DFT results

A defect pair of a Sc atom occupying a Zr lattice site and a missing O atom (ScZr–VO) in monoclinic ZrO2 (charge 0, spin 1/2, on the O site with 3 Zr at a mean 2.09 Å, about C1 symmetry, nucleus: Zr with 6 O at 2.04 to 2.26 Å, 3.45 Å from the atom with the most spin) was studied in DD-PBE0 on HSE06 geometries (remark: hardly checked against measurements for such a metal; the orbital term is left out, and may be large; the isotropic part lacks core polarization), where its ⁹¹Zr dipolar hyperfine term T (A∥ = a_iso + 2T) equals -11.4 MHz.